DFT results

Formula; Symmetry; System; experiment; Functional; Remark; Result
orthorhombic Ge2N2O; Imm2, No. 44; under uniaxial strain of +3% in the [010] direction; -; PBE+D3; -; "orientationally averaged effective hole mass (harmonic average) 1.453 m_e; strain energy 5.556 meV per atom; longitudinal stress in uniaxial tension (+) or compression (−) 4.279 GPa"
trigonal lithium thioindate; P3m1, No. 156; -; LiInS2 (Pna21): refractive index 2.1538 (single crystal, at 1600 nm, greatest principal value, as-grown); GGA-PBEsol; doubtful; "average electronic part of the relative permittivity 5.462; mean long-wavelength refractive index 2.337"